DFT results

PBEsol gives Ge substituting for Sb in a sheet of Bi2Sb2SeTe5 (1 in 4) a work function φ of 5.18 eV.

PBE gives CoFe5(010) (No. 65) (4.0 Å film) a work function φ of 4.78 eV.

In the lab, Al2O3 (phase not stated) shows a mean surface energy of 0.905 J/m² (face). rigid-ion Morse (force field) predicts that the (100) surface of theta-Al2O3 (C2/m) (11.4 Å film) has a surface energy γ of 1.72 J m-2.

PBE gives Al4CuNi3 (No. 123) a density of electronic states g(E) within roughly 0.4 eV on either side of the Fermi level of 0.327 states/eV per atom.

r2SCAN gives a N-for-O substitution (site 4 of 4) in CuMgO2 (No. 11) (12.5% N) (remark: doubtful: the moment doesn't fit the electron count, so bands are partly filled on this k-mesh) a M_tot per cell of 1.792 Bohr magnetons and a largest single-site spin moment (m_max) of 0.565 Bohr magnetons.

r2SCAN predicts that the (010) surface of tantalum pentoxide (Ta2O5) (No. 65) (19.5 Å film) has a mean nearest-neighbour distance of 1.933 Å, a distance between the top and bottom atomic planes of the slab of 17.57 Å and a minimum distance between any two atoms of 1.882 Å.

PBE+D3(BJ) gives a neutral Zr-on-Se antisite (site 2 of 3) in HfZrSSe3 (P3m1) (24-atom cell, from the pure elements) an energy of formation of 2.75 eV.

PBE gives NbPSe(100) (No. 71) (3.4 Å film) a density of electronic states g(E) within roughly 0.2 eV on either side of the Fermi level of 0.829 states/eV per atom.

r²SCAN+D3(BJ) gives a neutral W-on-Mo antisite defect in ordered W0.5Mo0.5Se2 (No. 59) (24-atom cell, from the pure elements) an energy of formation of 0.42 eV.

r2SCAN gives a neutral F vacancy in rhombohedral LaOF (R-3m) (24-atom cell) a mean radial shift ⟨Δr⟩ of the defect's first neighbours (negative if inward) of -0.009 Å and a maximum host-atom displacement of 0.024 Å.

When LiNbO3 (R3c) is measured, the electron affinity is 1.5 eV. PBE predicts that the (11-20) surface of ferroelectric LiNbO3 (R3c) (7.8 Å film) has a conduction band minimum below the vacuum level of 4.12 eV.

PET-OMat-S (machine-learned potential) predicts that W2Ta2CN3 (No. 44) has a softest optical mode frequency at q = 0 (negative if unstable) of 135.9 cm^-1.

PBE0@PBE gives PbSrCl4(11-20) (No. 166) (5.0 Å film) an ionization potential of 8.30 eV.

WC gives a sheet of NbWTeS3 (remark: doubtful: it includes the strain energy of another functional's geometry) a mixing enthalpy ΔH_mix with respect to NbWS4 and NbWTe4 in the same 2D structure of 13.64 meV atom⁻¹.

PBE gives ordered CaSe0.5Te0.5 (No. 166) an enthalpy of formation of -1.82 eV/atom.

Measurements on B4C (R-3m) find a band gap of 2.1 eV (rhombohedral, 298 K, listed as direct). HSE06@PBE gives rhombohedral boron carbide a calculated max. energy gap near E_F of 2.642 eV and a calculated HOMO-LUMO energy gap ΔE_HL of 2.642 eV.

LDA (VWN) predicts that ordered PtGe0.5Si0.5 (No. 51) has a density of electronic states g(E) within roughly 0.2 eV on either side of the Fermi level of 0.184 states/eV per atom.

r2SCAN predicts that a Bi-for-Sn substitution in SnMg2Se3 (No. 71) (1 in 5) has a relative variation of the volume per atom of 0.601 %.

PBE gives Cu3Sc(100) (No. 139) (5.9 Å film) a mean nearest-neighbour distance of 2.644 Å, a distance between the top and bottom atomic planes of the slab of 4.177 Å and a minimum distance between any two atoms of 2.595 Å.

PBE predicts that a neutral B interstitial in Pt3NiAl4 (R3) (under -0.5% of biaxial strain in the (0001) plane ({111} on the underlying cubic axes), 32-atom cell, from the pure elements) (remark: doubtful: it includes the strain energy of another functional's geometry) has an energy of formation of 2.49 eV.

r2SCAN predicts that Nb2CSb MAX phase (P63/mmc) has a density of electronic states g(E) within roughly 0.2 eV on either side of the Fermi level of 0.511 states/eV per atom.

MACE-MPA-0 (machine-learned potential) predicts that InAgPdLi(110) (No. 216) (4.5 Å film) has a surface energy γ of 0.78 J m-2.

WC gives the (010) surface of PtF4 (Fdd2) (9.6 Å film) (remark: doubtful: it includes the strain energy of another functional's geometry) a surface energy γ of 0.87 J m-2.

LDA gives neutral H in an interstitial position in Ga4Ti2Y (No. 139) (28-atom cell) a maximum host-atom displacement of 0.109 Å.